Computed values

Crystal & Space group & Theory & Remark & Bulk modulus [GPa] \\
\hline
Mn4AlZn3 & Im-3m & PBEsol & - & 146 \\
PdSnS$_4$ & No. 2 & LDA & - & 63 \\
CrCoPt$_2$ & No. 123 & HSE06 & doubtful & 150 \\
Sc$_3$CoCu$_2$ & No. 65 & PBEsol & - & 107 \\